DFT results

monoclinic HfO₂ [P2₁/c], Mn_Hf defect, charge +1, spin 2, about C1 symmetry, nucleus: O with 1 Mn at 1.86 Å and 2 Hf at 2.08 Å, 1.86 Å from the atom with the most spin by HSE (remark: the ground state is unsure) -> site-projected net spin of p character (PAW sphere) -0.043 electrons
β-Si₃N₄ [P6₃/m], Cr_Si defect, charge 0, spin 1, about Cs symmetry, nucleus: Cr with 4 N at 1.79 to 1.84 Å, part of the defect and with the most spin by HSE -> Voronoi atomic spin population ρ 1.916 electrons, spin-up minus spin-down s occupation in the atom's PAW sphere 0.018 electrons, site-projected net spin of p character (PAW sphere) 0.010 electrons, d contribution to the site's PAW-sphere spin magnetisation 1.896 electrons